formula, space group, system, method, remark, result
"Se-substituted β-Ga2O3 (C2/m, Se on O sites, Se/(Se+O) = 5.56 at.%, 3.2×10²¹ cm⁻³)", -, "neutral dopant superlattice, 3 Ga nearest neighbors, 1 of them tetrahedrally coordinated, lattice fixed at the undoped r2SCAN value, without SOC", DFT (r2SCAN), not checked against measurements, "conduction-band velocity normalised to the undoped value, after correction for supercell folding, at the energy to which one electron per dopant would fill the band 0.99; spectral weight of the unfolded conduction band at the level corresponding to one electron per dopant 88 %; site-projected CB weight on Se (at the filling level for 1 electron/dopant) 3.2 %; percentage contribution of the replaced atom to the undoped conduction band, at the level it would fill to if each dopant gave one electron 3.3 %"
"HfO2:Y,V (6.25 and 6.25 cat%, respectively) in the monoclinic P21/c phase", -, "no applied stress, one SQS realization with cell contents Hf28Y2V2O64", DFT (r2SCAN), not checked against measurements, "pseudocubic lattice parameter, shortest axis 5.111 Å; middle pseudocubic lattice parameter 5.161 Å; largest pseudocubic lattice parameter 5.341 Å"
amorphous In-Ga-Zn oxide (In:Ga:Zn = 3:2:1), -, "O atom (bonded to 2 In and 2 Ga at 1.92 to 2.30 Å), defect-free, quenched sample 8", r2SCAN with semicore states, such values missed their lab check; a learned potential made the glass, ¹⁷O C_Q 3.30 MHz
the reaction NH3* → NH2* + H* on Ru/Si-terminated CsCl-type RuSi(110) precovered with 6.2 N per nm², -, 0.97 nm² cell, rev-vdW-DF2, this method missed its lab check on clean surfaces' barriers; the surface itself rearranges, "ETS − EIS, with the adsorbed reactant as initial state 1.41 eV; ΔEa,app (covered − clean), with gas-phase reference states -0.40 eV"
cubic rhodium aluminide, Pm-3m, substitutional Ti impurity at the Rh site (Ti_Rh), PBEsol on r2SCAN geometries, not checked against measurements, "defect formation energy of dissolved Ti, chemical potentials fixed by bulk Ti and bulk Rh 2.31 eV"
"initially bare W(110), after adsorbing 1.2 N per nm²", -, "reaction NH3(g) → N(surface) + 3/2 H2(g), 0.85 nm² cell", RPBE//r2SCAN+rVV10, r2SCAN+rVV10 missed its lab check, mean reaction energy between zero coverage and this coverage -0.74 eV
clean TiN(100), -, "reaction Si(OEt)4 → Si(OEt)3* + OEt* (dissociative adsorption), lateral cell area of 1.16 nm²", r2SCAN+rVV10, -, "ΔE_ZPE of adsorption, prior to reaction 0.01 eV; zero-point vibrational contribution to the energy of reaction, with the separated reactants as the zero of energy and the product as the final state -0.03 eV"
first transition state in the aqueous cleavage of the Si-O bond of Si(OH)3-OAl(OH)2(H2O) (a cluster model of a silicate of Al) by HF, -, "3 further explicit waters, etchant at 1 mol/L, associative path; at this point: Si-F forms", B3LYP-D4/C-PCM, -, Si–O distance to the leaving group 1.614 Å; unsigned wavenumber of the imaginary mode 140 cm⁻¹; forming Si–F bond distance 2.056 Å; ∠(incoming group···central atom–leaving group) 88 °
monoclinic HfO2(-111) bearing 2.3 terminal OH and 2.3 bridging OH per nm² (hydroxylated), -, "reaction O-H* + GaMe3 → O-GaMe2* + CH4 (first ligand exchange), lateral cell size 1.31 nm²", transition-state theory on HSE06-D3(BJ)//r2SCAN+rVV10, r2SCAN+rVV10 missed its lab check on barriers; other bonds change too, common logarithm of the rate coefficient in s⁻¹ for reaction from the adsorbed state at T = 100 °C 5.1; common logarithm of the rate coefficient in s⁻¹ for reaction from the adsorbed state at T = 200 °C 6.9; common logarithm of the rate coefficient in s⁻¹ for reaction from the adsorbed state at T = 300 °C 8.2; common logarithm of the rate coefficient in s⁻¹ for reaction from the adsorbed state at T = 400 °C 9.0
beta-trisilicon tetranitride, -, "substitutional Tc impurity at the Si site (Tc_Si), total spin moment of 1 μB in the +2 charge state and 2 μB in the +1 charge state", DD-r2SCAN, such values missed their lab check, FWHM at 0 K of the luminescence from electron capture by a centre of charge +2 0.54 eV
"2 AlH(CH3)2 + RuO4 → RuAl2 + 4 CO + 7 H2 (RuAl2 solid, all other species gaseous)", -, -, r2SCAN+rVV10//rev-vdW-DF2, "this method missed its lab check, putting depositions too far uphill", ΔE_elec of reaction -1.09 eV; reaction free energy at 200 °C with each gas at 1 bar -6.56 eV; reaction free energy at 300 °C with each gas at 1 bar -7.48 eV; reaction free energy at 400 °C with each gas at 1 bar -8.40 eV
α-Al2O3, R-3c, "Pt on Al's site, charge -3, Pt relaxed off the site, no free-carrier scattering, 1e20 defects/cm³, averaged over directions", PBEsol (partly with r2SCAN force constants) + T-matrix and Boltzmann transport, the same calculation in r2SCAN missed its lab check on dopants that give free carriers; the defect's scattering is probably a little low; may not be converged in the phonon mesh, "κL (300 K, defect IFC perturbation only) 22.0 W/m·K"
hexagonal vanadium(III) nitride, P-6m2, "vacancy-mediated In diffusion, substitutional on the V site, paired with a V vacancy, chemical potentials limited by the elemental phases or spontaneous vacancy formation, competing compounds neglected", optB86b-vdW on r2SCAN geometries, the same calculation in r2SCAN missed its lab check; a structure wasn't relaxed in its final electronic state; diffusion in real samples may be far faster, "activation energy of diffusion with equilibrium vacancies, V-rich 6.63 eV; activation energy of diffusion with equilibrium vacancies, N-rich 3.90 eV"
wurtzite CdSe (P63mc) with Al on 2.78% of the Cd sites (4.9×10²⁰ cm⁻³), -, "periodic array of neutral dopants, at the undoped r2SCAN+rVV10 lattice, no spin-orbit coupling", LAK on r2SCAN geometries, not checked against measurements, "rms electron–impurity matrix element times supercell volume at momentum transfer 0.45 Å⁻¹, 0.98 eV from the band edge 78 eV Å³"
Cl diffusion into the Cu(111) surface, -, "areal density 2.0 Cl nm⁻², inward hop from the lowest-energy on-surface site to the lowest-energy site between 2.15 and 4.3 Å deep", BEEF-vdW on rescaled rev-vdW-DF2 geometries, "not checked against measurements; a whole plane shifted sideways, so it may depend on the slab's size; the saddle leads to a state with a displaced host atom", "energy barrier for the entire pathway, neglecting zero-point vibrational energy 4.47 eV"
polar orthorhombic (Pca21) ZrO2 with uncompensated vacancies on 3.12% of the O sites, -, "(111) film at -2% biaxial strain, Zr32O62 cell, uniform polarization reversal with oxygen crossing the cation planes, through Pbcm", r2SCAN+rVV10, -, mean anion displacement relative to the cations 0.646 Å; anion effective charge Z_eff averaged over its displacement -2.02 e
amorphous In-Ga-Zn oxide (In:Ga:Zn = 2:3:1), -, "O atom (bonded to 2 In and 1 Ga; 3.03 Å from the defect) at interstitial H (charge +1; as a hydroxyl; nearest metals Ga at 2.5 Å, In at 2.6 Å, In at 2.6 Å, In at 2.8 Å and Zn at 3.2 Å)", HSE06 on r2SCAN geometries, such values missed their lab check; a learned potential made the glass; includes a lasting rearrangement of the glass, ¹⁷O C_Q 4.29 MHz
amorphous In-Ga-Zn oxide (In:Ga:Zn = 1:3:2), -, "O atom (bonded to 2 In and 2 Zn; 3.60 Å from the defect) at interstitial H (charge +1; as a hydroxyl; nearest metals Zn at 2.4 Å, In at 2.5 Å, Zn at 2.6 Å, Ga at 2.8 Å and Zn at 3.5 Å)", LAK on r2SCAN geometries, such values missed their lab check; a learned potential made the glass, ¹⁷O C_Q -1.63 MHz
"MFM capacitor at V = 0 (film: Pca21 Hf0.5Zr0.5O2 (111), both electrodes: Ru (0001))", -, "6 cation planes thick, ordered alloy, hcp Ru strained to fit the film, abrupt single-domain model, polarization counted from cubic fluorite, with Pt in place of the metal of the electrode's first plane at its top interface", RPBE on r2SCAN+rVV10 geometries, not checked against measurements, "Δ[(φn,top + φn,bottom)/2] between polarization states (up − down) -0.21 eV; ΔE (Pup state minus P_down state) -0.29 J/m2"
cubic titanium(IV) carbide, Fm-3m, "F_i migration, in its equilibrium configuration F kicks out a host C and occupies its site, at the rate-limiting transition state for 3D diffusion, F coordinated by 1 C and 3 Ti, host C displaced off-lattice", DFT (r2SCAN), "rough, from a coarse k-mesh", relaxation volume 13.2 Å3
hexagonal gallium mononitride, P63mc, "N vacancy at the perfect basal screw dislocation, Burgers vector 1/3⟨11-20⟩, line along ⟨11-20⟩, core structure: shuffle set, in the middle of a six-membered ring, one defect per 12.7 Å of line", HSE06 on r2SCAN geometries, not checked against measurements, "equilibrium charge state q at the dislocation core for EF = E_VBM + Eg/2 1 e; ground-state charge of the defect in bulk material away from the dislocation, EF at the middle of the band gap 1 e; +3/+1 charge-state transition energy at the dislocation core, referenced to the bulk valence band edge 0.63 eV; +1/-1 charge-state transition energy at the dislocation core, referenced to the bulk valence band edge 2.52 eV; +3/+1 charge-state transition energy in the bulk crystal, away from the dislocation, referenced to the bulk valence band edge 0.44 eV; +1/0 charge-state transition energy in the bulk crystal, away from the dislocation, referenced to the bulk valence band edge 3.11 eV"
SrTiO3, Pm-3m, "(111) surface, cubic perovskite structure, 15.8 Å slab, relaxed in the 1×1 cell, a cut that shares one atomic plane's atoms between the two sides, with O outermost on one side and Sr and O on the other, on the side cut with O outermost, for the Sr atom 1.97 Å below the outermost atom", DFT (r2SCAN), "in r2SCAN the structure is unstable, or nearly so, even before it's strained; may depend on the slab's thickness", vertical shift from the bulk lattice site (positive towards the vacuum) 0.04 Å; lateral atomic relaxation from the bulk-truncated position 0.08 Å; Bader charge 1.63 e; closest Sr-O contact 2.593 Å
O_i near the a-Al2O3/a-In3GaZn2O8 interface, -, "2.9 Å into the amorphous Al2O3 from interface 2, bonded to 2 Al + 1 In at charge +2, bonded to 2 Al + 1 Zn at charge -2, Fermi level at the VBM of amorphous In3GaZn2O8, against O2 molecules", DFT (r2SCAN), one site in one model; its depth differs with its charge; not checked against measurements, defect formation energy E_f for q = -1 1.99 eV
magnesium monoxide, -, "Ga-Ga pair (Ga_Mg–Ga_Mg), charge 0, atom: Ga with 6 O at 2.23 to 2.39 Å, part of the defect", DFT (r2SCAN), -, QTAIM atomic charge of Ga in the ground state 0.75 e